α-quartz germania, (Hf_Ge + V_O) complex, charge +1, spin 1/2, about C1 symmetry, nucleus: Ge with 3 O at 1.77 to 1.78 Å, with the most spin by r²SCAN on HSE06 geometries (remark: this charge is never the stable one) => ⁷³Ge quadrupolar coupling constant -9.33 MHz, local spin population from Voronoi analysis 0.600 electrons